Simulation summary

1. Sc<sub>2</sub>AuAl<sub>4</sub>Ge<sub>2</sub> (space group I4/mmm, tetragonal), in the unit cell of Sc<sub>2</sub>NiAl<sub>4</sub>Ge<sub>2</sub>: DFT-PBEsol N(E) within ~0.2 eV of E<sub>F</sub> 0.376 states/eV per atom
2. NiGaO<sub>3</sub> (space group P6<sub>3</sub>/mmc, hexagonal): DFT-PBEsol N(E) within ~0.2 eV of E<sub>F</sub> 0.256 states/eV per atom, spin polarisation in the vicinity of the Fermi level 98.53 %, largest single-site spin moment (m<sub>max</sub>) 0.744 μ_B
3. Nb<sub>2</sub>TaN<sub>3</sub> (space group I4/mmm, tetragonal), in the unit cell of Nb<sub>2</sub>VN<sub>3</sub>: LAK N(E) within ~0.2 eV of E<sub>F</sub> 0.384 states/eV per atom
4. Pt<sub>2</sub>PbGa<sub>2</sub> (space group P6<sub>3</sub>/mmc, hexagonal): DFT-HSE06 N(E) within ~0.2 eV of E<sub>F</sub> 0.281 states/eV per atom
5. MoRh (space group Cmmm): SOGGA N(E) within ~0.2 eV of E<sub>F</sub> 0.897 states/eV per atom, ⟨v<sub>F</sub>⟩ 3.521 10⁵ m/s
6. Ni3PdInBi (space group P-6m2): DFT-r2SCAN N(E) within ~0.2 eV of E<sub>F</sub> 0.719 states/eV per atom
7. SnTi<sub>2</sub>Te<sub>3</sub>Se<sub>3</sub> (space group P3m1, trigonal): r2SCAN+D3(BJ) N(E) within ~0.2 eV of E<sub>F</sub> 0.375 states/eV per atom
8. AlGaTe2 (space group P4/nmm), -1% biaxial strain in the (001) plane: DFT-HSE06 (remark: doubtful: the k-mesh, or the interpolation on it, may be too coarse) N(E) within ~0.2 eV of E<sub>F</sub> 0.380 states/eV per atom
9. Ca<sub>2</sub>Sn<sub>4</sub>BiSb<sub>3</sub> (space group Pm, monoclinic), at 8 gigapascals: DFT-HSE06 (remark: doubtful) N(E) within ~0.2 eV of E<sub>F</sub> 0.304 states/eV per atom
10. CuBeSe<sub>2</sub> (space group I-42d, tetragonal): WC N(E) within ~0.2 eV of E<sub>F</sub> 0.674 states/eV per atom
11. Sr2CuO2Cl2 (space group I4/mmm), +1% uniaxial strain along [110]: DFT (LDA) N(E) within ~0.2 eV of E<sub>F</sub> 0.132 states/eV per atom, ΔE vs. the undeformed cell 0.889 meV/atom, axial stress under uniaxial loading (tensile positive) 1.740 GPa
12. Zr<sub>4</sub>N<sub>3</sub> (space group Cmmm, orthorhombic): OFR2 N(E) within ~0.2 eV of E<sub>F</sub> 0.409 states/eV per atom
13. Pt<sub>4</sub>MgGa<sub>5</sub> (space group Cm, monoclinic), +2% [001] uniaxial strain: DFT-PBEsol N(E) within ~0.2 eV of E<sub>F</sub> 0.263 states/eV per atom, ΔE vs. the undeformed cell 2.455 meV/atom, axial stress under uniaxial loading (tensile positive) 2.386 GPa
14. β-manganese monoboride: DFT-PBEsol N(E) within ~0.2 eV of E<sub>F</sub> 0.619 states/eV per atom, spin polarisation in the vicinity of the Fermi level 31.93 %, largest single-site spin moment (m<sub>max</sub>) 1.777 μ_B
15. NbAg<sub>2</sub> (space group P6/mmm, hexagonal), in the unit cell of NbCu<sub>2</sub>: BLYP N(E) within ~0.2 eV of E<sub>F</sub> 0.266 states/eV per atom, ⟨v<sub>F</sub>⟩ 6.731 10⁵ m/s
16. CoAl<sub>3</sub> (space group P6<sub>3</sub>/mmc, hexagonal), +2.25% [0001] uniaxial strain: DFT (LDA) N(E) within ~0.2 eV of E<sub>F</sub> 0.215 states/eV per atom, ΔE vs. the undeformed cell 6.074 meV/atom, axial stress under uniaxial loading (tensile positive) 6.211 GPa